Simulation summary

We ran DFT-LDA on PbGe<sub>2</sub>SeTe<sub>2</sub> (P3m1, trigonal) (remark: doubtful) and found that its direction-averaged hole mass m<sub>h</sub> (harmonic mean) is 0.086 m₀.
When LiZn (Pm-3m, cubic) is calculated with GGA-PBEsol, the ΔH<sub>f</sub> is -0.11 eV atom⁻¹.
When TiCr<sub>3</sub>Al<sub>2</sub>C<sub>2</sub> (P3m1, trigonal) is calculated with GGA-PBEsol, the cell parameter a is 2.866 Å, the c lattice constant is 12.82 Å, the crystallographic density D<sub>x</sub> is 5.131 g cm⁻³, the average nearest-neighbor distance ⟨d<sub>NN</sub>⟩ is 2.136 Å, the shortest C nearest-neighbour distance is 1.944 Å and the distance from C to its farthest first-shell neighbor is 2.060 Å.
We ran PBE+D3(BJ) on BaBiSe2Br (I4mm) (remark: without LO-TO splitting) and found that its maximum zone-center phonon frequency (no LO-TO splitting) is 175 cm^-1.
We ran rev-vdW-DF2 on α-SnSe and found that its ΔH<sub>f</sub> is -0.47 eV atom⁻¹. Experiment gives it a formation enthalpy of -86.4 kJ/mol, or -0.448 eV/atom.
We ran DFT-LDA on double perovskite Ba<sub>2</sub>ZnMoO<sub>6</sub> (remark: doubtful: it includes the strain energy of another functional's geometry) and found that its ΔH<sub>f</sub> is -2.71 eV atom⁻¹.
We ran PBE+D3(BJ) on TaPt<sub>3</sub>Se<sub>8</sub> (P2/m, monoclinic) and found that its ΔH<sub>f</sub> is -0.40 eV atom⁻¹.
When BaWO<sub>4</sub> (I4<sub>1</sub>/amd, tetragonal) is calculated with GGA-PBE, the theoretical minimum direct band gap is 4.553 eV.
When Cd<sub>3</sub>Hg<sub>3</sub>S<sub>5</sub>Se (P3m1, trigonal) is calculated with MACE-MPA-0 (machine-learned potential), the lowest optical-branch frequency at the BZ center (negative for an imaginary mode) is 16.73 cm^-1.
We ran HSE06@PBE on Mg<sub>2</sub>Cd<sub>3</sub>Hg<sub>3</sub>S<sub>8</sub> (P222, orthorhombic) (lattice fixed to that of Mg<sub>2</sub>Cd<sub>3</sub>Hg<sub>3</sub>Se<sub>8</sub>) and found that its theoretical energy gap is 1.50 eV.
When ZrSiC<sub>2</sub> (P6<sub>3</sub>mc, hexagonal) (+3% (0001) biaxial strain) is calculated with PET-OMat-S+D3(BJ) (machine-learned potential), the atomic volume is 13.8 Å³ per atom.
When TaNbMo<sub>2</sub>P<sub>4</sub> (Imm2, orthorhombic) is calculated with GGA-PBE, the near-Fermi-level density of states (DOS, window half-width ≈ 0.2 eV) is 0.490 states/eV per atom.
When TiGe (F-43m, cubic) is calculated with GGA-PBEsol, the theoretical energy gap is 0.21 eV.
We ran RPBE on Ga3PAs2 (P3m1) (+1.5% shear strain between [0001] and [1-100]) and found that its direction-averaged hole mass m<sub>h</sub> (harmonic mean) is 0.111 m₀.
We ran GGA-PBEsol on MgMoO<sub>4</sub> (Cmcm, orthorhombic) and found that its bulk modulus B<sub>0</sub> is 62 GPa.
We ran r2SCAN0 on Li<sub>4</sub>PCl (R-3m, rhombohedral) and found that its theoretical energy gap is 2.39 eV.
When Au10SnBi (C2) (+1.6% uniaxial strain along [100], other dimensions held) is calculated with GGA-PBEsol, the near-Fermi-level density of states (DOS, window half-width ≈ 0.4 eV) is 0.313 states/eV per atom.
When Li<sub>3</sub>SbS<sub>4</sub> (I-42m, tetragonal) is calculated with MACE-MPA-0 (machine-learned potential), the atomic volume is 22.2 Å³ per atom.
When a sheet of TaVSe2S2 is calculated with GGA-PBEsol, the near-Fermi-level density of states (DOS, window half-width ≈ 0.2 eV) is 0.531 states/eV per atom, the spin polarisation in the vicinity of the Fermi level is 13.28 % and the largest single-site spin moment (m<sub>max</sub>) is 0.855 μB.
We ran GGA-PBEsol on Ba<sub>2</sub>ZrTiO<sub>6</sub> (Fm-3m, cubic) and found that its cell parameter a is 8.166 Å, its crystallographic density D<sub>x</sub> is 6.217 g cm⁻³ and its average nearest-neighbor distance ⟨d<sub>NN</sub>⟩ is 2.176 Å.
When Ag<sub>2</sub>Br<sub>3</sub> (R-3c, rhombohedral) is calculated with r²SCAN, the atomic volume is 26.4 Å³ per atom.
We ran MACE-MPA-0 (machine-learned potential) on NiCo3Si4 (R3) and found that its atomic volume is 10.8 Å³ per atom.
We ran GGA-PBE on PdSe (Fm-3m, cubic) and found that its near-Fermi-level density of states (DOS, window half-width ≈ 0.2 eV) is 0.570 states/eV per atom, its mean magnitude of the group velocity on the Fermi surface is 9.476 10⁵ m/s, its G<sub>VRH</sub> is 26.91 GPa, its VRH-averaged elastic modulus E is 74.45 GPa, its elastic stiffness coefficient c<sub>11</sub> is 210.6 GPa and its elastic stiffness coefficient c<sub>12</sub> is 54.17 GPa.
When Sn<sub>6</sub>SSe<sub>2</sub>Te<sub>3</sub> (C2/m, monoclinic) (under biaxial strain of +2% in the (001) plane, other dimensions fixed) is calculated with DFT-LDA, the strain energy is 8.339 meV per atom and the mean biaxial stress (tension positive) is 2.318 GPa.
When ZB GaAs (under an applied pressure of 4 GPa) is calculated with GGA-PBE, the theoretical minimum direct band gap is 0.571 eV. In the lab, GaAs (F-43m) at ambient pressure shows a band gap of 1.42 eV (300 K, bulk).
We ran GGA-PBE on Ga<sub>6</sub>AlP<sub>2</sub>As<sub>5</sub> (Cm, monoclinic) (uniaxial [100] strain of -1%) and found that its strain energy is 0.640 meV per atom and its uniaxial normal stress (compression negative) is -0.828 GPa.
We ran GGA-PBE on FePd (Pm-3m, cubic) (remark: not the ground state; doubtful: it includes the strain energy of another functional's geometry) and found that its ΔH<sub>f</sub> is 0.08 eV atom⁻¹.
When Nb<sub>3</sub>VO<sub>8</sub> (Cmmm, orthorhombic) is calculated with vdW-DF-C09, the net spin moment is 0.26 μ_B/atom.
We ran DFT-LDA on NbGaBi (Cc, monoclinic) and found that its near-Fermi-level density of states (DOS, window half-width ≈ 0.4 eV) is 0.576 states/eV per atom.
We ran SevenNet-l3i5 (machine-learned potential) on K2CoI4 (P21/m) and found that its atomic volume is 43.3 Å³ per atom.
We ran PBE0@PBE on H<sub>2</sub>TeO<sub>4</sub> (P2<sub>1</sub>2<sub>1</sub>2<sub>1</sub>, orthorhombic) (-1.5% (001) biaxial strain) and found that its theoretical energy gap is 4.29 eV.
We ran PET-OMat-S (machine-learned potential) on In<sub>2</sub>SbCl (Pmn2<sub>1</sub>, orthorhombic) (uniaxial [010] strain of -2%) (remark: without LO-TO splitting) and found that its maximum zone-center phonon frequency (no LO-TO splitting) is 201 cm^-1.